Calculated properties

We ran RPBE on Mg replacing Cu at the Σ5 [001](310) symmetrical tilt boundary of fcc Cu (GB coverage of one Mg atom per 0.20 nm², uniaxial strain along the GB normal at 0 K with no lateral strain, 40-site bicrystal supercell, shortest dimension 3.6 Å, 12 Å between GBs, zero strain at the solute-free bicrystal length, positive in tension) (remark: not fully relaxed) and found that its axial stress at an applied strain of 21% is 8.7 GPa, its axial stress at an applied strain of 24% is 8.3 GPa and its axial stress at an applied strain of 27% is 8.6 GPa.